First-principles data

r²SCAN+U predicts that As2FeLiO7 (C2, no. 5) has an electron effective mass mn* (density of states) of 30 m₀, an effective density of states at the conduction band edge at 300 K of 4.2e+21 per cm³, an energy offset of the next same-spin conduction band of 0.03 eV, an effective mass (holes) of 3.9 m₀, a density-of-states mass md* for holes of 10 m₀ and an effective density of states in the valence band at 300 K of 8.5e+20 per cm³. r²SCAN+rVV10 gives Bi2CrSe6Tl3 (C2/m, no. 12) an electron effective mass mn* (density of states) of 0.60 m₀, an effective density of states at the conduction band edge at 300 K of 1.2e+19 per cm³, an energy offset of the next same-spin conduction band of 0.18 eV, an energy of the opposite-spin conduction band minimum above the CBM of 0.38 eV, an effective mass (holes) of 0.58 m₀ and a density-of-states mass md* for holes of 0.50 m₀. r²SCAN+rVV10 predicts that C15H19NO3S (P-1, no. 2) has an electron effective mass mn* (density of states) of 6.5 m₀, an effective density of states at the conduction band edge at 300 K of 4.2e+20 per cm³, an energy separation to the next conduction band of 0.00 eV, an effective mass (holes) of 8.9 m₀, a density-of-states mass md* for holes of 7.8 m₀ and an effective density of states in the valence band at 300 K of 5.5e+20 per cm³. r2SCAN gives AlAsCuO5 (P21/c, no. 14) an electron effective mass mn* (density of states) of 11 m₀, an effective density of states at the conduction band edge at 300 K of 9.5e+20 per cm³, an energy offset of the next same-spin conduction band of 0.00 eV, an effective mass (holes) of 15 m₀, a density-of-states mass md* for holes of 12 m₀ and an effective density of states in the valence band at 300 K of 9.9e+20 per cm³. r2SCAN gives ZnIn2SnF6 (R-3) an electron effective mass mn* (density of states) of 1.9 m₀, an effective density of states at the conduction band edge at 300 K of 6.6e+19 per cm³, an energy separation to the next conduction band of 0.93 eV, an effective mass (holes) of 1.4 m₀, a density-of-states mass md* for holes of 7.2 m₀ and an effective density of states in the valence band at 300 K of 4.9e+20 per cm³. r²SCAN+rVV10 predicts that AgCl5KLa (C2/c, no. 15) has an electron effective mass mn* (density of states) of 27 m₀, an effective density of states at the conduction band edge at 300 K of 3.6e+21 per cm³, an energy separation to the next conduction band of 0.00 eV, an effective mass (holes) of 12 m₀, a density-of-states mass md* for holes of 11 m₀ and an effective density of states in the valence band at 300 K of 8.7e+20 per cm³. r2SCAN predicts that Ca3H2Si (Cmcm, no. 63) has an electron effective mass mn* (density of states) of 0.43 m₀, an effective density of states at the conduction band edge at 300 K of 7.1e+18 per cm³, an energy separation to the next conduction band of 0.60 eV, an effective mass (holes) of 0.68 m₀, a density-of-states mass md* for holes of 1.1 m₀ and an effective density of states in the valence band at 300 K of 3e+19 per cm³. r²SCAN+U gives CaMo2O8Pa (I-4, no. 82) an electron effective mass mn* (density of states) of 7.5 m₀, an effective density of states at the conduction band edge at 300 K of 5.1e+20 per cm³, an energy offset of the next same-spin conduction band of 0.48 eV, an energy of the opposite-spin conduction band minimum above the CBM of 0.46 eV, an effective mass (holes) of 2.7 m₀ and a density-of-states mass md* for holes of 1.9 m₀. r²SCAN+U gives hexagonal F3NiTl (P63/mmc, no. 194) an electron effective mass mn* (density of states) of 2.3 m₀, an effective density of states at the conduction band edge at 300 K of 8.9e+19 per cm³, an energy offset of the next same-spin conduction band of 0.00 eV, an energy of the opposite-spin conduction band minimum above the CBM of 0.04 eV, an effective mass (holes) of 3.8 m₀ and a density-of-states mass md* for holes of 8.5 m₀. r2SCAN predicts that Li3MnN3Sr (R-3, no. 148) has an electron effective mass mn* (density of states) of 5.4 m₀, an effective density of states at the conduction band edge at 300 K of 3.2e+20 per cm³, an energy offset of the next same-spin conduction band of 0.07 eV, an effective mass (holes) of 6.4 m₀, a density-of-states mass md* for holes of 13 m₀ and an effective density of states in the valence band at 300 K of 1.2e+21 per cm³. r2SCAN gives BaF3 (P21/m, no. 11) an electron effective mass mn* (density of states) of 7.9 m₀, an effective density of states at the conduction band edge at 300 K of 5.6e+20 per cm³, an energy offset of the next same-spin conduction band of 0.00 eV, an effective mass (holes) of 8.9 m₀, a density-of-states mass md* for holes of 13 m₀ and an effective density of states in the valence band at 300 K of 1.2e+21 per cm³. r2SCAN predicts that Bi2MgS4 (C2/m) has an electron effective mass mn* (density of states) of 0.80 m₀, an effective density of states at the conduction band edge at 300 K of 1.8e+19 per cm³, an energy separation to the next conduction band of 0.04 eV, an effective mass (holes) of 1.7 m₀, a density-of-states mass md* for holes of 2.3 m₀ and an effective density of states in the valence band at 300 K of 8.8e+19 per cm³.